Calculated properties

Compound; Space group; System; Method; Remark; ⁹¹Zr isotropic hyperfine coupling constant [MHz]
monoclinic ZrO2; P21/c; Y on Zr's site, charge +1, spin 1, about C1 symmetry, nucleus: Zr with 7 O at 2.09 to 2.17 Å, 2.17 Å from the atom with the most spin; r²SCAN on HSE06 geometries; "a lower, rearranged state exists; the isotropic part is numerically unsure by about 3 MHz; the isotropic part lacks core polarization; in a test radical the isotropic part was over 25% off the all-electron value"; 11.3
tetragonal ZrSiO₄ (zirconium orthosilicate); I4₁/amd; vacancy-phosphorus pair (VSi–PSi), charge 0, spin 1/2, about Cs symmetry, nucleus: Zr with 8 O at 2.11 to 2.26 Å, 2.15 Å from the atom with the most spin; r²SCAN on HSE06 geometries; "the isotropic part is numerically unsure by about 3 MHz; the isotropic part lacks core polarization; in a test radical the isotropic part was over 25% off the all-electron value"; 4.62
HfZrO₄ (hafnium zirconate); Pc; oxygen-silicon pair (Oᵢ–Si_Hf), polar orthorhombic phase, Hf and Zr in alternate (001) planes, charge -1, spin 1/2, about C1 symmetry, nucleus: Zr with 8 O at 2.10 to 2.39 Å, 2.14 Å from the atom with the most spin; r²SCAN on HSE06 geometries; "this charge is never the stable one; the isotropic part is numerically unsure by about 3 MHz; the isotropic part lacks core polarization; in a test radical the isotropic part was over 25% off the all-electron value"; 10.8
w-aluminium nitride; -; zirconium-zinc pair (ZrAl–ZnAl), charge +1, spin 1/2, about Cs symmetry, nucleus: Zr with 5 N at 2.03 to 2.93 Å, part of the defect, 4.98 Å from the atom with the most spin; r²SCAN on HSE06 geometries; "the isotropic part is numerically unsure by about 3 MHz; the isotropic part lacks core polarization; in a test radical the isotropic part was over 25% off the all-electron value"; -11.3